Simulation summary

DFT (r2SCAN) gives rhombohedral In4PrTe5 [R-3m, no. 166] (remark: 4f moments left out) a net magnetic moment μ of 0.00 μ_B/atom.
r2SCAN+U+V predicts that tetragonal VFe2F6 [P42/mnm, no. 136] (element: V) has a mean U_LR (r2SCAN) of 5.87 eV and a mean extended Hubbard parameter V for metal–ligand pairs (r2SCAN, linear response) of 1.50 eV.